Computed values

When chalcostibite CuSbS2 (#62) (-2.4% strain along the [010] axis, no transverse cell relaxation) is calculated with RS-DDH, the calculated smallest direct gap is 1.667 eV. Measurements on unstrained CuSbS2 (Pnma) find a smallest direct gap of 1.6 eV (300 K, optical absorption).